Relaxed structures from a DFT study of these cases:
- bulk tetragonal (P4mm) BaTiO3; stress-free
- bulk fcc Pt; stress-free
- a shorted capacitor of tetragonal (P4mm) BaTiO3 (001) between Pt(001) electrodes; 17 cation planes thick, ending in TiO2, fcc Pt strained to fit the film, abrupt single-domain model

They can include metastable forms, forms that only their symmetry keeps from distorting, and reference structures, such as a clean host or a free molecule. Many lattices were held, and may come from another functional. Learned potentials proposed many of the starting structures, and made any amorphous part.

A periodic stack of film and electrode (8 Ba, 26 O, 10 Pt, 1 Sn and 8 Ti atoms), relaxed in r2SCAN+rVV10 with its third lattice vector free:
53
Lattice="3.9652 0 0 0 3.9652 0 0 0 45.2187" pbc="T T T"
O 1.983 0 1.909
O 0 1.983 1.909
Ti 1.983 1.983 2.084
O 1.983 1.983 3.892
Ba 0 0 4.07
O 1.983 0 6.001
O 0 1.983 6.001
Ti 1.983 1.983 6.178
O 1.983 1.983 7.987
Ba 0 0 8.164
O 1.983 0 10.1
O 0 1.983 10.1
Ti 1.983 1.983 10.278
O 1.983 1.983 12.086
Ba 0 0 12.262
O 1.983 0 14.195
O 0 1.983 14.195
Ti 1.983 1.983 14.372
O 1.983 1.983 16.18
Ba 0 0 16.358
O 1.983 0 18.292
O 0 1.983 18.292
Ti 1.983 1.983 18.47
O 1.983 1.983 20.278
Ba 0 0 20.455
O 1.983 0 22.392
O 0 1.983 22.392
Ti 1.983 1.983 22.57
O 1.983 1.983 24.378
Ba 0 0 24.553
O 1.983 0 26.489
O 0 1.983 26.489
Ti 1.983 1.983 26.671
O 1.983 1.983 28.477
Ba 0 0 28.637
O 1.983 0 30.531
O 0 1.983 30.531
Sn 1.983 1.983 31.005
Pt 1.983 0 33.174
Pt 0 1.983 33.174
Pt 1.983 1.983 35.135
Pt 0 0 35.151
Pt 1.983 0 37.076
Pt 0 1.983 37.076
Pt 0 0 39.011
Pt 1.983 1.983 39.019
Pt 1.983 0 41.015
Pt 0 1.983 41.015
O 1.983 0 43.118
O 0 1.983 43.118
Ti 1.983 1.983 43.2
O 1.983 1.983 45.024
Ba 0 0 45.203

A periodic stack of film and electrode (8 Ba, 26 O, 10 Pt, 1 Sn and 8 Ti atoms), relaxed in r2SCAN+rVV10 with its third lattice vector free:
53
Lattice="3.9652 0 0 0 3.9652 0 0 0 45.2085" pbc="T T T"
O 1.983 1.983 0.075
Ti 1.983 1.983 1.882
O 1.983 0 2.063
O 0 1.983 2.063
Ba 0 0 3.998
O 1.983 1.983 4.173
Ti 1.983 1.983 5.981
O 1.983 0 6.158
O 0 1.983 6.158
Ba 0 0 8.092
O 1.983 1.983 8.267
Ti 1.983 1.983 10.075
O 1.983 0 10.253
O 0 1.983 10.253
Ba 0 0 12.189
O 1.983 1.983 12.366
Ti 1.983 1.983 14.175
O 1.983 0 14.352
O 0 1.983 14.352
Ba 0 0 16.287
O 1.983 1.983 16.463
Ti 1.983 1.983 18.271
O 1.983 0 18.448
O 0 1.983 18.448
Ba 0 0 20.382
O 1.983 1.983 20.558
Ti 1.983 1.983 22.366
O 1.983 0 22.544
O 0 1.983 22.544
Ba 0 0 24.479
O 1.983 1.983 24.658
Ti 1.983 1.983 26.467
O 1.983 0 26.642
O 0 1.983 26.642
Ba 0 0 28.571
O 1.983 1.983 28.752
Ti 1.983 1.983 30.577
O 1.983 0 30.659
O 0 1.983 30.659
Pt 1.983 0 32.765
Pt 0 1.983 32.765
Pt 0 0 34.767
Pt 1.983 1.983 34.757
Pt 1.983 0 36.697
Pt 0 1.983 36.697
Pt 0 0 38.623
Pt 1.983 1.983 38.635
Pt 1.983 0 40.595
Pt 0 1.983 40.595
Sn 1.983 1.983 42.768
O 1.983 0 43.237
O 0 1.983 43.237
Ba 0 0 45.128
